First-principles data

DFT-PBE predicts that a (11-20)-oriented WZ GaAs surface (12.0 Å film) (remark: doubtful: it includes the strain energy of another functional's geometry) has a specific surface energy of 0.48 J m⁻². As measured, GaAs (F-43m) has a surface energy of 0.76 J/m² ((110) face, fracture surface energy). PBE+D3(BJ) predicts that a (0 0 1)-oriented α-cristobalite SiO₂ surface (7.0 Å film) (remark: doubtful: it includes the strain energy of another functional's geometry) has a specific surface energy of 1.98 J m⁻². Measurements on SiO2 (amorphous) find a mean surface energy of 0.259 J/m² (296 K, surface enthalpy, dried precipitated silica gel, heat of solution calorimetry). optB88-vdW gives a (1 1 0)-oriented B2 FeRh surface in Pm-3m (12.8 Å film) (remark: doubtful: it includes the strain energy of another functional's geometry) a specific surface energy of 2.21 J m⁻². PET-OMat-S (machine-learned potential) gives the (100) surface of NiCu6 in C2/m (4.2 Å film) a specific surface energy of 1.65 J m⁻². MACE-MPA-0 (machine-learned potential) predicts that a (0 1 0)-oriented NbWSi₄ surface in P2₁/m (9.1 Å film) has a specific surface energy of 1.85 J m⁻². DFT (LDA) gives the (001) surface of AgCuF4 in P21/c (11.4 Å film) (remark: doubtful: it includes the strain energy of another functional's geometry) a specific surface energy of 0.30 J m⁻². DFT-PBEsol gives the (100) surface of AlBP2 in C2/m (5.9 Å film) a specific surface energy of 0.72 J m⁻². r2SCAN+SOC gives a (0 1 0)-oriented Sn₂PbSi surface in P2₁/m (8.9 Å film) (remark: doubtful: it includes the strain energy of another functional's geometry) a specific surface energy of 0.70 J m⁻². DFT-PBE gives a (0 0 1)-oriented In surface in Fm-3m (9.5 Å film) a specific surface energy of 0.35 J m⁻². Experiment gives In (phase not stated) a mean surface energy of 0.674 J/m² (high temperature, printed temperature unit doubtful). DFT-PBE predicts that a (1 1 0)-oriented B1 ZnO surface (13.8 Å film) has a specific surface energy of 1.38 J m⁻². DFT-PBE predicts that a (11-20)-oriented wurtzite ZnTe surface in P6₃mc (6.5 Å film) has a specific surface energy of 0.22 J m⁻². Measurements on ZnTe (F-43m) find a surface energy of 0.56 J/m² ((110) face, fracture energy, fracture experiments). DFT (LDA) gives the (001) surface of PtNi3 in C2/c (7.3 Å film) (remark: doubtful: it includes the strain energy of another functional's geometry) a specific surface energy of 2.84 J m⁻².